DFT results

We ran PBEsol on a thin film exposing the (010) face of MgOsO4 (thickness ≈ 13 Å, indexed as {110} in the underlying tetragonal cell) and found that its theoretical E_gap is 0.00 eV.

We ran r2SCAN on a neutral palladium antisite on the silver site (Pd_Ag) in Pd6AuAg (P4/mmm) (supercell of 32 atoms) and found that its density of states within about 0.4 eV of the Fermi energy is 1.275 states/eV per atom.

When an antimony atom occupying a vanadium lattice site (Sb_V) in corundum-type V2O3 (R-3c) (sublattice concentration 1/16) is calculated with r2SCAN, the density of states within about 0.4 eV of the Fermi energy is 0.431 states/eV per atom, the spin polarization around the Fermi energy is 99.59 %, the total spin moment per cell is 30 μB and the highest spin moment of any atom is 1.721 μB.

When a neutral selenium self-interstitial (Se_i) in KCr5Se8 (C2/m) (supercell of 28 atoms) is calculated with optPBE-vdW, the theoretical occupied-unoccupied gap is 0.138 eV.

When Sc2IrO6 (001) (P42/mnm) (t_film = 14.0 Å) is calculated with HSE06, the theoretical E_gap is 0.00 eV.

When Zn3S2Se (P31m) is calculated with PBEsol, the theoretical E_gap is 1.74 eV.

When Sc2Bi2Sb2Te9 (Cm) is calculated with rVV10 (remark: doubtful: differences from other cells or methods may come from unequal k-meshes, smearings or other settings), the effective mass of electrons is 0.84 m_e.

When TaW2Mo (110) (F-43m) (t_film = 11.2 Å) is calculated with r2SCAN+SOC, the γ_surf is 3.29 J m⁻².

When YNiCuSi2 (100) (I-4m2) (t_film = 11.8 Å) is calculated with PBEsol, the density of states within about 0.2 eV of the Fermi energy is 0.532 states/eV per atom.

We ran PBEsol+D3 on a thin film exposing the (110) face of Ba2AuP (approximately 8 Å thick, indexed in the ordered unit cell, with Sb on the outermost P sites) and found that its electron affinity is 3.00 eV.

When Ta2PdAl3 (P63/mmc) is calculated with PET-OMAD-S (machine-learned potential), the frequency of the lowest Γ-point optical mode (negative values denote imaginary frequencies) is 95.55 cm⁻¹.

We ran HISS on the (11-20) surface of RbMgRhCl6 (P312) (6.2 Å film) and found that its theoretical E_gap is 3.40 eV.

We ran PBEsol+DMFT on AgCuTeO (100) (P4/nmm) (t_film = 3.8 Å) and found that its max. long-lived d moment (PM state) is 0.107 μB, its highest instantaneous on-site magnetic moment of the d electrons is 0.764 μB and its m*/m_band is 1.253.

When a neutral manganese antisite on the calcium site (Mn_Ca) (site 3 of 5) in Ca5MnP4 (Cm) (30 atoms per supercell, pure elements as reference) is calculated with r2SCAN (remark: not the ground state), the energy of formation is 2.40 eV.

When PdAu17In9 (I4mm) is calculated with r2SCAN+SOC, the density of states within about 0.4 eV of the Fermi energy is 0.320 states/eV per atom.

When KBaSb (110) (F-43m) (t_film = 8.6 Å) is calculated with PBEsol, the γ_surf is 0.37 J m⁻².

We ran HSE06 on CoPd4 (C2/m) (remark: doubtful: the cells may be in different spin or electronic states, so their differences needn't come from the stated change) and found that its density of states within about 0.4 eV of the Fermi energy is 0.462 states/eV per atom.

When a neutral In vacancy (site 5 of 5) in In5P2As3 (Cm) (30-atom cell) is calculated with PBEsol+SOC (remark: doubtful: the moment doesn't fit the electron count, so bands are partly filled on this k-mesh), the total spin moment per cell is 0.748 μB, the highest spin moment of any atom is 0.218 μB and the magnitude of the largest atomic orbital magnetic moment is 0.002 μB.

We ran HSE06 on a copper atom occupying a magnesium lattice site (Cu_Mg) in double perovskite MgLa2GeO6 (sublattice concentration 1/4) (remark: doubtful: it includes the strain energy of another functional's geometry) and found that its energy of substitution is 4.95 eV.

When YPd2ZnGa2 (11-20) (P-3m1) (t_film = 8.5 Å) is calculated with HISS (remark: doubtful), the density of states within about 0.2 eV of the Fermi energy is 0.355 states/eV per atom.

When a neutral K vacancy in K2NaTiOF5 (I4mm) (30-atom cell, from the pure elements) is calculated with MACE-MPA-0 (machine-learned potential), the energy of formation is 3.79 eV.

We ran PBEsol on a neutral missing zinc atom (v_Zn) (next to 1 Ca, 6 Co and 7 Zn) in CaCo5Zn7 (C2) (26 atoms per supercell, pure elements as reference) and found that its energy of formation is 1.67 eV.

We ran RPA@PBEsol on Co7Pt (Fm-3m) (remark: doubtful: it includes the strain energy of another functional's geometry) and found that its ΔE_mix vs. Fm-3m Co and Fm-3m Pt is -17.11 meV atom⁻¹.

We ran r2SCAN on Cs2KRbTe6 (Cm) and found that its V/N is 43.7 Å^3/atom.